Computed values

With r²SCAN, we obtain for Ru on In's site in zinc-blende InP (space group F-43m) (in its lowest form at each charge) an isotropic principal value of the elastic dipole (positive if it expands the crystal) (charge +1, Fermi level at the valence band top) of -6.8 eV.
Calculations on Cu on the Zn site next to a Zn vacancy in zinc-blende ZnS (space group F-43m, cubic) (minimum-energy geometry along the jump path) with r²SCAN (remark: the pair may not be bound; not checked against measurements) yield an isotropic principal value of the elastic dipole (positive if it expands the crystal) (charge -3, Fermi level at the valence band top) of -5.4 eV.
With PBEsol, we obtain for an interstitial Mn atom in GaP (gallium(III) phosphide) (minimum-energy geometry along the jump path) (remark: not checked against measurements) an isotropic principal value of the elastic dipole (positive if it expands the crystal) (charge +2, Fermi level at the valence band top) of 7.3 eV.
With DD-r2SCAN, we obtain for Ge on Cd's site in zinc-blende CdTe (space group F-43m) (in its lowest form at each charge) (remark: not checked against measurements) an isotropic principal value of the elastic dipole (positive if it expands the crystal) (charge +2, Fermi level at the valence band top) of 1.2 eV.